{"compound": "SnPtS4", "space_group": "P-4m2", "system": "+2% uniaxial strain along [001]", "method": "HSE06", "volume [A^3/atom]": 22.1}
{"compound": "Al2Co4MoTa", "space_group": "P4/mmm", "method": "PBEsol+SOC", "average DOS within approximately ±0.2 eV of the Fermi level [states/eV per atom]": 0.748, "maximum site-projected spin moment [μB]": 0.997, "magnitude of the largest atomic orbital magnetic moment [μB]": 0.045}
{"compound": "Sn3GeO8", "space_group": "Immm", "system": "biaxially strained by -2.4% in the (001) plane", "method": "LDA", "theoretical band-gap energy [eV]": 1.34}
{"compound": "K4Na2SbBi", "space_group": "P-6m2", "method": "revTPSS", "volume [A^3/atom]": 39.5}
{"compound": "Sr4CaO5", "space_group": "C2/m", "method": "rigid-ion Morse (force field)", "minimum optical phonon frequency ω_min at the Γ point (imaginary modes negative) [cm^-1]": 93.31}
{"compound": "CuAu3", "space_group": "Pm-3m", "system": "biaxially strained by -1% in the (110) plane", "method": "PBEsol", "remark": "doubtful", "average DOS within approximately ±0.2 eV of the Fermi level [states/eV per atom]": 0.308, "average v_F [10⁵ m/s]": 8.445}
{"compound": "PdNaCsSi2", "space_group": "P-6m2", "method": "HSE06", "volume [A^3/atom]": 37.5}
{"compound": "Rh5Cr", "space_group": "P4/mmm", "method": "MS-B86bl", "E_form [eV/atom]": -0.01}
{"compound": "GaCuN2Se6", "space_group": "P-31c", "method": "r²SCAN+D3(BJ)", "average DOS within approximately ±0.4 eV of the Fermi level [states/eV per atom]": 0.304}
{"compound": "Al2GaAs3", "space_group": "P3m1", "method": "r2SCAN", "transverse sound velocity v_t of the polycrystalline aggregate [km/s]": 3.295, "Debye temperature (elastic) [K]": 383.8}
{"compound": "AlCrF6", "space_group": "Fm-3m", "method": "PBEsol", "maximum site-projected spin moment [μB]": 2.484}
{"compound": "Mn2PbCl6", "space_group": "P-31m", "system": "uniaxial strain ∥ [0001]: -2%", "method": "r2SCAN", "magnetic moment per atom [Bohr magnetons per atom]": 1.11}
{"compound": "RuScSrBaO6", "space_group": "F-43m", "method": "PBEsol+DMFT", "remark": "not the ground state", "maximum long-time d-shell magnetic moment in the paramagnetic phase [μB]": 2.321, "instantaneous d-shell moment (maximum over sites) [μB]": 2.643}
{"compound": "Ni2Au4VTa", "space_group": "C222", "method": "HSEsol", "average DOS within approximately ±0.2 eV of the Fermi level [states/eV per atom]": 0.301, "spin polarization near E_F [%]": 0.75, "maximum site-projected spin moment [μB]": 2.275}
{"compound": "Pt4Mo", "space_group": "R-3m", "method": "EAM (force field)", "c44 [GPa]": 40.66, "Poisson's ratio (Voigt–Reuss–Hill average)": 0.407, "longitudinal sound velocity v_l (polycrystalline) [km/s]": 3.988, "transverse sound velocity v_t of the polycrystalline aggregate [km/s]": 1.581, "Debye temperature (elastic) [K]": 215.5}
{"compound": "C20H10N4O2", "space_group": "P-1", "system": "at p = 4 GPa", "method": "rVV10", "effective mass of electrons [m₀]": 1.27}